Calculated properties

At the r²SCAN level, C2A (Ima2) shows a Vzz(Ca) of 2.27 ×10²¹ V/m², an asymmetry parameter of the electric field gradient at Ca of 0.19, a size of the Ca NMR quadrupolar coupling CQ of 2.24 MHz and a highest nuclear quadrupole resonance frequency of calcium of 0.477 MHz.